{"formula": "trigonal BaMgIrO6", "sg": "P312, trigonal", "xc": "r²SCAN", "largest local spin moment inside an integration sphere [μ_B]": 0.32}
{"formula": "rhombohedral NiTeO2", "sg": "R-3m, rhombohedral", "xc": "r²SCAN+U", "largest local spin moment inside an integration sphere [μ_B]": 1.69}